## bare Mo(110), surface Mo atom (bonded to H and 10 Mo; level with the adsorbate-free surface's top heavy atom; one of 6 alike) beside the adsorbed product of the step SiH2* → SiH* + H* (earlier: SiH4 dissociates at its bond to H, then the fragment gives H to the face), coverage 0.89 per nm²
RPBE ΔSCF on r2SCAN+rVV10 geometries results
remark: its lab check passed, but had no case like this; the product may have lower forms
core-level Mo 3d5/2 binding energy (from the Fermi level, calibrated to one measured line): 227.71 eV
core-level Mo 3d5/2 binding-energy shift (relative to the substrate's own line): -0.19 eV